r2SCANh gives ScAuSi [F-43m] a ΔEf of -0.76 eV per atom.
r2SCAN predicts that Sr2DyOsO6 [C2/m] has a ΔEf of -2.77 eV per atom.
r2SCAN predicts that Mg8NiIn2 [Immm] has a ΔEf of -0.09 eV per atom.
r2SCAN+rVV10 predicts that La2FeS4 [P21/c] has a ΔEf of -1.90 eV per atom.
r2SCAN predicts that FeRuO4 [Pnc2] has a ΔEf of -1.33 eV per atom.
r2SCAN predicts that ScNi2Al [Fm-3m] has a ΔEf of -0.62 eV per atom.
r2SCAN predicts that Ca2ZrO3 [P4/mmm] has a ΔEf of -2.93 eV per atom.
r2SCAN gives HfCo3B2 [R-3m] a ΔEf of -0.50 eV per atom.
r2SCAN predicts that CsCr2F6 [Imma] has a ΔEf of -3.03 eV per atom.
r2SCANh gives Fe4Mo2O9 [P-1] a ΔEf of -1.82 eV per atom.
r2SCAN predicts that Co3Pd5 [P4/nmm] has a ΔEf of -0.01 eV per atom.
r2SCAN+rVV10 gives Cr3TeSe2 [Cmcm] a ΔEf of -0.56 eV per atom.
r2SCAN+U predicts that Li8Mn3Ge4O15 [Cm] has a ΔEf of -2.13 eV per atom.
r2SCAN+U gives Mg7MnV2O10 [C2/m] a ΔEf of -2.75 eV per atom.
r2SCAN+rVV10 predicts that HfZrSn2O6 [R-3m] has a ΔEf of -2.60 eV per atom.
r2SCAN0 gives CaB4O7 [Pmn21] a ΔEf of -2.86 eV per atom. In experiments on CaB4O7 (P21/c), the formation enthalpy is -3360.3 kJ/mol, or -2.9023 eV/atom (single crystal, 298 K).
r2SCAN+rVV10 predicts that K4NaBi11Fe12O38 [I-4m2] has a ΔEf of -1.48 eV per atom.
r2SCAN+U predicts that Fe4Ga2O9 [C2/m] has a ΔEf of -1.83 eV per atom.
r2SCAN+rVV10 predicts that MgNb2RuSe6 [P63/mcm] has a ΔEf of -0.83 eV per atom.
r2SCAN gives VSi2 [Fddd] a ΔEf of -0.44 eV per atom. Experiment gives VSi2 (P6222) a formation enthalpy of -30 kcal/mol (298 K).
r2SCAN+rVV10 predicts that Sn2RuSe6 [C2/m] (spin-paired calculation) has a ΔEf of -0.35 eV per atom.
r2SCAN+rVV10 predicts that CuTiS2 [R3m] has a ΔEf of -1.13 eV per atom.
r2SCAN+U gives FePtInO5 [Cm] a ΔEf of -1.41 eV per atom.
r2SCAN+rVV10 predicts that Ge2MoO7 [P21/c] has a ΔEf of -1.94 eV per atom.
r2SCAN predicts that MnIr3 [Pm-3m] has a ΔEf of -0.22 eV per atom.
r2SCAN+rVV10 gives La2WO5(O2) [P3] a ΔEf of -2.94 eV per atom.
r2SCAN predicts that LiCa2CuSeS2 [R3m] has a ΔEf of -1.73 eV per atom.
r2SCAN+rVV10 gives InSbTe2 [R-3m] a ΔEf of -0.20 eV per atom.
r2SCAN predicts that ordered Ga1.5Al0.5O3 [C2/c] has a ΔEf of -2.38 eV per atom.
r2SCAN predicts that MgGa2O2 [Cm] has a ΔEf of -1.84 eV per atom.
r2SCAN predicts that CoGa6O [P21] has a ΔEf of -0.47 eV per atom.
r2SCAN+U predicts that Cu2MgO4 [Fd-3m] has a ΔEf of -1.26 eV per atom.